Simulation summary

| Crystal | Space group | Functional | Result |
|---|---|---|---|
| Nb4Ru | I4/m | GGA-PBE | heat of formation -0.2 eV per atom |
| H7Mg2Mn | P42 | r²SCAN | crystal density 2.52 g/cm^3; E_compound − E_competing phases -5 meV atom⁻¹; cohesive energy (E_coh) 2.52 eV per atom |
| NiTeTi6 | Pm-3 | GGA-PBE | crystal density 6.00 g/cm^3; E_compound − E_competing phases 48 meV atom⁻¹; cohesive energy (E_coh) 5.12 eV per atom; total density of states (TDOS) at E_F 0.75 per eV per atom |
| CuMn2Rh | I4/mmm | r²SCAN | magnetization M 0.0 μB per atom |